| formula | case | theory | result |
|---|---|---|---|
| transition state of the gas-phase reaction Ru(dmbd)(CO)2 + Si(OH)(NH2)3 → RuH(OSi(NH2)3)(dmbd)(CO)2 | singlet path; second reactant: a molecular model of a silanol on nitride; surface modeled: silicon nitride; dmbd: 2,3-dimethylbutadiene | ωB97X-D3(BJ) | interatomic distance R(H-O) of the cleaving bond 1.47 angstrom; breaking-bond H-O MBO 0.20; d(Ru–H) of the forming bond 1.60 angstrom; Mayer bond order between the bond-forming Ru and H atoms 0.62; d(Ru–O) of the forming bond 2.15 angstrom; Mayer bond order between the bond-forming Ru and O atoms 0.45 |
| the transition state of the gas-phase protolysis Ir(acac)(CO)2 + CH3OH → Ir(CH3O)(CO)2 + Hacac | singlet path; Hacac: acetylacetone (enol), acac: acetylacetonate | ωB97X-D3(BJ) | d(H–O) of the forming bond 0.99 angstrom; Mayer bond order between the bond-forming H and O atoms 0.83 |
| reactant complex of the gas-phase reaction Mo(MeCp)(CO)(NO) + SiH3OH → MoH(OSiH3)(MeCp)(CO)(NO) | singlet; second reactant: a molecular model of a lone silanol, in its smallest model; surface modeled: silica | ωB97X-D3(BJ) | H–O separation for the bond that undergoes scission in the reaction 0.96 angstrom; Mayer bond order of the H–O bond broken in the reaction 0.94; Mo-H internuclear distance for the bond formed in going from reactants to products 3.59 angstrom; MBO(Mo–H) for the bond formed during the reaction 0.00; Mo-O internuclear distance for the bond formed in going from reactants to products 3.38 angstrom; MBO(Mo–O) for the bond formed during the reaction 0.00 |
| gas-phase TS connecting the reactants CH3CH2OH and Si(NH2)4 with the products NH3 and Si(NH2)3(OCH2CH3) | singlet path; second reactant: a molecular model of an amino group; surface modeled: silicon nitride | ωB97X-D3(BJ) | interatomic distance R(H-O) of the cleaving bond 1.28 angstrom; breaking-bond H-O MBO 0.38; interatomic distance R(Si-N) of the cleaving bond 1.87 angstrom; breaking-bond Si-N MBO 0.83; d(H–N) of the forming bond 1.21 angstrom; Mayer bond order between the bond-forming H and N atoms 0.56 |
| transition state of the gas-phase reaction RuO4 + Si(OH)(CH3)(OSiH3)2 → RuO3(OSi(CH3)(OSiH3)2)(OH) | singlet path; second reactant: a molecular model of a silanol beside a methyl; surface modeled: a low-k organosilicate | ωB97X-D3(BJ) | interatomic distance R(H-O) of the cleaving bond 1.33 angstrom; breaking-bond H-O MBO 0.30; d(Ru–O) of the forming bond 2.19 angstrom; Mayer bond order between the bond-forming Ru and O atoms 0.52; d(H–O) of the forming bond 1.11 angstrom; Mayer bond order between the bond-forming H and O atoms 0.63 |
| the reactant complex of the gas-phase reaction CH3CH2OH + SiCl(OSiH3)3 → HCl + Si(OSiH3)3(OCH2CH3) | singlet; second reactant: a molecular model of a chloride; surface modeled: silica | ωB97X-D3(BJ) | H–O separation for the bond that undergoes scission in the reaction 0.97 angstrom; Mayer bond order of the H–O bond broken in the reaction 0.95; Si–Cl separation for the bond that undergoes scission in the reaction 2.06 angstrom; Mayer bond order of the Si–Cl bond broken in the reaction 1.09; H-Cl internuclear distance for the bond formed in going from reactants to products 2.64 angstrom; MBO(H–Cl) for the bond formed during the reaction 0.03 |
| gas-phase TS connecting the reactants H2O and SiH(NH2)3 with the products H2 and Si(OH)(NH2)3 | singlet path; second reactant: a molecular model of a hydride on nitride; surface modeled: silicon nitride | ωB97X-D3(BJ) | interatomic distance R(H-O) of the cleaving bond 1.11 angstrom; breaking-bond H-O MBO 0.57; interatomic distance R(Si-H) of the cleaving bond 1.79 angstrom; breaking-bond Si-H MBO 0.52; forming H-H bond distance 1.17 angstrom; MBO(H–H) for the bond being formed 0.36 |
| reactant complex of the gas-phase reaction Hf(CH3O)3Cp + Si(OH)(CH3)(OSiH3)2 → Hf(OSi(CH3)(OSiH3)2)(CH3O)2Cp + CH3OH | singlet; second reactant: a molecular model of a silanol beside a methyl; surface modeled: a low-k organosilicate | ωB97X-D3(BJ) | H-O internuclear distance for the bond formed in going from reactants to products 1.80 angstrom; MBO(H–O) for the bond formed during the reaction 0.07 |
| addition reaction WOCl4 + CH3OH → W(CH3O)(OH)Cl4 in the gas phase | - | ωB97X-D3(BJ) | r_H–O (broken bond, product geometry) 4.25 angstrom; MBO of the broken H–O bond in the product 0.00; interatomic distance R(W-O) of the newly created bond in the product 1.81 angstrom; Mayer bond order between the newly bonded W and O atoms in the product 1.33; interatomic distance R(H-O) of the newly created bond in the product 0.96 angstrom; Mayer bond order between the newly bonded H and O atoms in the product 0.92 |
| reactant complex of the gas-phase protolysis Cu(acac)2 + CH3OH → Cu(CH3O)(acac) + Hacac | doublet; Hacac: acetylacetone (enol), acac: acetylacetonate | ωB97X-D3(BJ) | H-O internuclear distance for the bond formed in going from reactants to products 2.63 angstrom; MBO(H–O) for the bond formed during the reaction 0.00 |
| the transition state of the gas-phase reaction H2O + SiH(OSiH3)3 → H2 + Si(OH)(OSiH3)3 | singlet path; second reactant: a molecular model of a hydride; surface modeled: silica | ωB97X-D3(BJ) | interatomic distance R(H-O) of the cleaving bond 1.12 angstrom; breaking-bond H-O MBO 0.54; interatomic distance R(Si-H) of the cleaving bond 1.73 angstrom; breaking-bond Si-H MBO 0.52; forming H-H bond distance 1.16 angstrom; MBO(H–H) for the bond being formed 0.36 |
| gas-phase reaction CoCp(CO) + Si(OH)2(OSiH3)2 → CoH(OSi(OH)(OSiH3)2)Cp(CO) | second reactant: a molecular model of a geminal silanol; surface modeled: silica | ωB97X-D3(BJ) | r_H–O (broken bond, product geometry) 2.36 angstrom; MBO of the broken H–O bond in the product 0.00; interatomic distance R(Co-H) of the newly created bond in the product 1.44 angstrom; Mayer bond order between the newly bonded Co and H atoms in the product 0.82; interatomic distance R(Co-O) of the newly created bond in the product 1.88 angstrom; Mayer bond order between the newly bonded Co and O atoms in the product 0.72 |
| the transition state of the gas-phase addition CrO2Cl2 + H2O → CrO(OH)2Cl2 | singlet path | ωB97X-D3(BJ) | interatomic distance R(H-O) of the cleaving bond 1.30 angstrom; breaking-bond H-O MBO 0.34; d(Cr–O) of the forming bond 1.98 angstrom; Mayer bond order between the bond-forming Cr and O atoms 0.81; d(H–O) of the forming bond 1.14 angstrom; Mayer bond order between the bond-forming H and O atoms 0.56 |
| the gas-phase reaction CH3C(O)OH + cyclo[OSiH2OSiH2OSiH2] → CH3C(O)OSiH2OSiH2OSiH2OH | second reactant: a molecular model of a siloxane ring of three Si; surface modeled: silica | ωB97X-D3(BJ) | r_H–O (broken bond, product geometry) 2.01 angstrom; MBO of the broken H–O bond in the product 0.04; interatomic distance R(H-O) of the newly created bond in the product 0.97 angstrom; Mayer bond order between the newly bonded H and O atoms in the product 0.92; interatomic distance R(Si-O) of the newly created bond in the product 1.70 angstrom; Mayer bond order between the newly bonded Si and O atoms in the product 1.02 |
| product complex of the gas-phase reaction Hf(CH3O)(MeCp)2(CH3) + B(OH)(OSiH3)2 → Hf(OB(OSiH3)2)(MeCp)2(CH3) + CH3OH | singlet; second reactant: a molecular model of boron's hydroxyl; surface modeled: silica | ωB97X-D3(BJ) | H-O internuclear distance for the bond formed in going from reactants to products 0.97 angstrom; MBO(H–O) for the bond formed during the reaction 0.94 |
| the transition state of the gas-phase protolysis Rh(C2H4)2(acac) + HCOOH → Rh(C2H4)2(HCOO) + Hacac | singlet path; Hacac: acetylacetone (enol), acac: acetylacetonate | ωB97X-D3(BJ) | d(H–O) of the forming bond 1.21 angstrom; Mayer bond order between the bond-forming H and O atoms 0.49 |